Computed values

IrSn2Pb2 [Pnc2] by SCAN+rVV10 → near-Fermi-level density of states (DOS, window half-width ≈ 0.4 eV) 0.392 states/eV per atom
Sr3TiAl2O9 [P-3m1] by DFT-r2SCAN → near-Fermi-level density of states (DOS, window half-width ≈ 0.4 eV) 0.554 states/eV per atom
LaPtPdIn (11-20) [R3m], film 4.6 angstroms in thickness by rev-vdW-DF2 (remark: doubtful: it includes the strain energy of another functional's geometry) → E_surf 1.2 J/m²
ordered Sn0.25Ge0.75Se0.25Te0.75 [Cm], point defect Bi_Ge (site 3 of 3), 1/18 substitution by DFT-r2SCAN (remark: doubtful) → substitution energy E_sub 0.3 eV
CsRb2IrO4 [I-4m2], point defect F_O, 1/16 substitution by DFT-PBEsol → net μ_spin per cell 7 μ_B, highest spin moment of any atom 0.764 μ_B
SrGa5 [P6/mmm], (10-10) surface, 11.8 Å film by DFT-PBEsol → E_surf 0.9 J/m²
Rh3Pd (110) [P4/mmm], film 5.7 angstroms in thickness by DFT-r2SCAN → near-Fermi-level density of states (DOS, window half-width ≈ 0.2 eV) 1.693 states/eV per atom
Ta4Nb5 [P-3m1], point defect Pb_Ta (next to 8 Nb), 1/16 substitution by DFT-PBEsol → substitution energy E_sub 0.6 eV
K2BaCuN6O12 [Fmmm], point defect V_O× (site 3 of 3), 44-atom simulation cell by r2SCANh → calculated maximum bandgap in the neighbourhood of the Fermi energy 1.662 eV, calculated highest occupied to lowest unoccupied eigenvalue gap 1.662 eV, net μ_spin per cell 0.000 μ_B, highest spin moment of any atom 0.624 μ_B
Ti4Ru5Ge (101) [P4/mmm], film 9.0 angstroms in thickness by rev-vdW-DF2 → near-Fermi-level density of states (DOS, window half-width ≈ 0.2 eV) 0.517 states/eV per atom
Ta2Ru3In [P4/mmm], point defect V_Ta×, pure-element reservoirs, 24-atom supercell by DFT-r2SCAN → defect formation enthalpy ΔH_f 1.7 eV
ZrIrP (10-10) [P-62m], film 22.1 angstroms in thickness by rev-vdW-DF2 (remark: doubtful: it includes the strain energy of another functional's geometry) → E_surf 2.4 J/m²